Computed values

compound  symmetry  functional  remark  result
CuS₂Cl  C222₁  LDA  -  directionally averaged hole effective mass (harmonic mean) 1.058 m_0; highest Γ-point phonon frequency of the simulation cell 641.5 1/cm
NaYAs2O7  C2  PBEsol  doubtful  directionally averaged hole effective mass (harmonic mean) 3.974 m_0
RbKAlF₅  Pmmm  vdW-DF3-opt2  doubtful  directionally averaged hole effective mass (harmonic mean) 4.316 m_0
Ca₂LaTaO₆  R3̄  r2SCAN  -  directionally averaged hole effective mass (harmonic mean) 2.873 m_0
CdZnAl₄O₈  R3m  r2SCAN+rVV10  doubtful  directionally averaged hole effective mass (harmonic mean) 2.072 m_0
AlAsO4  P21  r2SCAN  doubtful  directionally averaged hole effective mass (harmonic mean) 3.513 m_0
Hf₂PtNiGe₂  R3m  LDA  -  directionally averaged hole effective mass (harmonic mean) 0.586 m_0
ScAgS₂  P4̄2₁m  PBEsol  -  directionally averaged hole effective mass (harmonic mean) 0.515 m_0; Voigt–Reuss–Hill shear modulus 37.35 GPa; aggregate Young's modulus Y (VRH) 97.03 GPa; elastic stiffness coefficient c11 125.1 GPa; elastic stiffness coefficient c12 54.74 GPa
In₂Al₃P₅  Imm2  PBEsol  -  directionally averaged hole effective mass (harmonic mean) 0.294 m_0; Voigt–Reuss–Hill shear modulus 39.77 GPa; aggregate Young's modulus Y (VRH) 102.1 GPa; Poisson's ratio (Hill) 0.283; Vickers hardness (empirical model) 6.005 GPa
BeZnSi₂P₄  I4̄  mBJ  -  directionally averaged hole effective mass (harmonic mean) 0.365 m_0
MgSrNF  R3m  r2SCAN  doubtful  directionally averaged hole effective mass (harmonic mean) 1.150 m_0
YMoN3  P21/m  LDA  doubtful  directionally averaged hole effective mass (harmonic mean) 0.713 m_0
MgCu₂ZrTe₄  I4̄2m  r2SCAN  -  directionally averaged hole effective mass (harmonic mean) 1.001 m_0
IrPTe  Pca2₁  r2SCAN  -  directionally averaged hole effective mass (harmonic mean) 0.427 m_0
Na₂TiTeO₆  Fm3̄m  r2SCAN  doubtful  directionally averaged hole effective mass (harmonic mean) 1.357 m_0
NaK₂I₃  I4/mmm  TM  -  directionally averaged hole effective mass (harmonic mean) 1.063 m_0
NaCaLaBr6  P3  HSE06  doubtful  directionally averaged hole effective mass (harmonic mean) 2.438 m_0
Mg₂AgInSe₄  Cm  r2SCAN  doubtful  directionally averaged hole effective mass (harmonic mean) 0.731 m_0
ZnGa₂Se₂S₂  C2  HISS+SOC  -  directionally averaged hole effective mass (harmonic mean) 0.419 m_0; Voigt–Reuss–Hill shear modulus 31.26 GPa; aggregate Young's modulus Y (VRH) 78.00 GPa; highest Γ-point phonon frequency of the simulation cell 358.8 1/cm; ΔH_mix relative to ZnGa₂Se₄ (I4̄2m) and ZnGa₂S₄ (I4̄2m) 4.478 meV/atom; Poisson's ratio (Hill) 0.247
CaTlInBr₄  Cm  r2SCAN+rVV10  -  directionally averaged hole effective mass (harmonic mean) 1.541 m_0; ΔH_mix relative to CaTl₂Br₄ (C2/m) and CaIn₂Br₄ (C2/m) 1.690 meV/atom
ScIn₂N₃  P3m1  WC  doubtful  directionally averaged hole effective mass (harmonic mean) 0.693 m_0
Al₂GeS  I4̄2d  TASK  -  directionally averaged hole effective mass (harmonic mean) 0.563 m_0
In₂BiSbS₆  Pmn2₁  AM05  doubtful  directionally averaged hole effective mass (harmonic mean) 1.256 m_0
In₄Se₃S  Cm  LDA  -  directionally averaged hole effective mass (harmonic mean) 0.120 m_0